First-principles data

Within LDA+U, BaSm2O3 [P-3m1, no. 164] (on the lattice of BaLa2O3) is found to have a magnetic moment per atom of 1.94 μB per atom.

Within r2SCAN meta-GGA, gadolinium scandium oxide (GdScO3) [Pnma, no. 62] (+3% uniaxial strain along [100], other dimensions held) is found to have a magnetic moment per atom of 1.40 μB per atom.